Calculated properties

We ran r2SCAN meta-GGA on YScInN3 (P3m1) (-1% uniaxial strain along [0001]) (remark: doubtful) and found that its hole mass (harmonic mean over directions) is 0.582 m_e. When ordered Sn0.0625Ge0.1875Si0.75 (Cm) (+2.4% biaxial strain in the (100) plane, other dimensions held) is calculated with DFT (PBEsol) (remark: doubtful: the gap is so narrow that the bands may be inverted), the hole mass (harmonic mean over directions) is 0.181 m_e. When SnSi4C5 (R3m) is calculated with mBJ, the hole mass (harmonic mean over directions) is 0.612 m_e. When SnZnO2 (P4mm) is calculated with DFT-LDA (remark: doubtful), the hole mass (harmonic mean over directions) is 1.200 m_e. We ran DFT (PBEsol) on ferroelectric orthorhombic ZrO2 (+2% biaxial strain in the (100) plane) and found that its hole mass (harmonic mean over directions) is 1.822 m_e, its energy relative to the unstrained cell is 11.13 meV/atom and its mean in-plane stress, positive in tension is 8.249 GPa. When Rh2O3 (R-3c) (-0.8% biaxial strain in the (0001) plane) is calculated with DFT (PBE), the hole mass (harmonic mean over directions) is 2.517 m_e, the energy relative to the unstrained cell is 1.348 meV/atom and the mean in-plane stress, positive in tension is -2.496 GPa. When Pb2ZrTiO6 (Pmm2) is calculated with DFT (PBEsol) (remark: doubtful), the hole mass (harmonic mean over directions) is 0.526 m_e. We ran DFT (PBE) on alpha-CdSO4 (Pmn21) (+3% biaxial strain in the (100) plane) (remark: doubtful) and found that its hole mass (harmonic mean over directions) is 6.121 m_e.